Calculated properties

ωB97M-V/SMD//B3LYP-D4 with no outer waters gives the aqueous conversion of [Mg(C2H4NO2)(OH)(H2O)3] (octahedral, singlet, ligand bound by 1 amine N and 1 carboxyl O) to [Mg(C2H4NO2)(OH)(H2O)4] (octahedral, singlet, ligand bound by 1 carboxyl O) (balanced by liquid water; ligand, in any protonation state: glycinate) (remark: not checked against measurements) a standard Gibbs energy change at 25 °C of 17.3 kJ/mol. r2SCAN-D4/SMD//B3LYP-D4 with no outer waters predicts that the aqueous conversion of [Zr(C6H4NO2)(OH)3(H2O)] (distorted octahedral, singlet, ligand bound by 1 carboxyl O and 1 ring N) to [Zr(C6H4NO2)(OH)3] (trigonal bipyramidal, singlet, ligand bound by 1 carboxyl O and 1 ring N) (balanced by liquid water; ligand, in any protonation state: picolinate) (remark: not checked against measurements) has a standard Gibbs energy change at 25 °C of 21.4 kJ/mol. ωB97M-V/SMD//B3LYP-D4 with 12 explicit outer waters and a learned potential's vibrations predicts that the aqueous conversion of [Zn(C10H12N2O8)]²⁻ (octahedral, singlet, ligand bound by 2 amine N and 4 carboxyl O) to [Zn(C10H12N2O8)(H2O)]²⁻ (pentagonal bipyramidal, singlet, ligand bound by 2 amine N and 4 carboxyl O) (balanced by liquid water; ligand, in any protonation state: ethylenediaminetetraacetate) (remark: not checked against measurements; unsure by about 10 kJ/mol) has a standard Gibbs energy change at 25 °C of 10.0 kJ/mol. ωB97M-V/SMD//B3LYP-D4 with no outer waters predicts that the aqueous conversion of [Zr(C3H4O3)(H2O)6]²⁺ (square antiprismatic, singlet, ligand bound by 1 alcohol O and 1 carboxyl O) to [Zr(C3H5O3)(OH)(H2O)4]²⁺ (pentagonal bipyramidal, singlet, ligand bound by 1 alcohol OH and 1 carboxyl O, protonated at coordinated alcohol O) (balanced by liquid water; ligand, in any protonation state: L-lactate) (remark: not checked against measurements) has a standard Gibbs energy change at 25 °C of -1.4 kJ/mol. ωB97M-V/SMD//B3LYP-D4 with 12 explicit outer waters and a learned potential's vibrations gives the aqueous conversion of [MoO3(C6H5O3)(OH)]²⁻ (octahedral, singlet, ligand bound by 1 carbonyl O and 1 phenolic O) to [MoO3(C6H5O3)(OH)(H2O)]²⁻ (octahedral, singlet, ligand bound by 1 phenolic O) (balanced by liquid water; ligand, in any protonation state: maltolate) (remark: not checked against measurements; unsure by about 10 kJ/mol) a standard Gibbs energy change at 25 °C of 26.0 kJ/mol. PBE0-D3(BJ)/SMD//B3LYP-D4 with no outer waters predicts that the aqueous conversion of [WO2(C6H4NO2)(OH)2]⁻ (distorted octahedral, singlet, ligand bound by 1 carboxyl O and 1 ring N) to [WO3(C6H4NO2)]⁻ (trigonal bipyramidal, singlet, ligand bound by 1 carboxyl O and 1 ring N) (balanced by liquid water; ligand, in any protonation state: picolinate) (remark: not checked against measurements) has a standard Gibbs energy change at 25 °C of 5.8 kJ/mol.